DFT results

formula	system	theory	remark	log10 of the reverse rate constant in s⁻¹ at 300 °C, per site at unit coverages
the reaction BCl3* → BCl2* + Cl* on Mo(321) precovered with 23.4 B per nm²	1.11 nm² cell	harmonic transition-state theory on optB88-vdW//rev-vdW-DF2	the same calculation in rev-vdW-DF2 missed its lab check on clean surfaces' barriers; the surface itself rearranges; the layer rearranges into a lower form than its reference; the layer has a lower arrangement that the search missed; the saddle has no imaginary mode on a rigid slab; counts from the reactant's rearranged layer	7.2
Ru(C2H4)Cl(CO)3* → RuCl(CO)3* + C2H4* on Ru(0001)	-	harmonic transition-state theory on rev-vdW-DF2	this method missed its lab check on barriers; only an estimate, as no saddle converged	1.6